Computed values

Compound & System & Theory & Remark & Mean nearest-neighbor cation–anion distance in cation layer 1 from the surface (two-face average) [Å] & Mean nearest-neighbor cation–anion distance in cation layer 2 from the surface (two-face average) [Å] & Mean nearest-neighbor cation–anion distance in cation layer 3 from the surface (two-face average) [Å] \\
\hline
free-standing (111) slab of cubic (Fm-3m) ZrO2 with 5 cation layers & at -3% biaxial strain, bare, held to its symmetry & r2SCAN+rVV10 & not checked against measurements; keeps its phase only while its symmetry is held & 2.177 & 2.178 & 2.181 \\
a free-standing (100) film of 6 cation layers cut from antipolar orthorhombic (Pbca) HfO2 & indexed on a 10.0 × 5.2 × 5.0 Å cell, 2×1 cell, bare & r2SCAN+rVV10 & not checked against measurements & 2.053 & 2.121 & 2.130 \\
isolated slab with 6 metal-atom layers built from bulk non-polar Pbcn Hf0.5Zr0.5O2 in the (100) orientation & Miller indices referred to a 4.9 × 5.7 × 5.2 Å cell, alternating Hf and Zr planes, under +3% biaxial strain, clean surfaces & r2SCAN+rVV10 & not checked against measurements & 2.015 & 2.097 & 2.100 \\